DFT results

- (100)-oriented orthorhombic Pt5Cu2Ga surface (Pbam, #55), slab thickness = 10.7 Å: r2SCAN meta-GGA WF 4.93 eV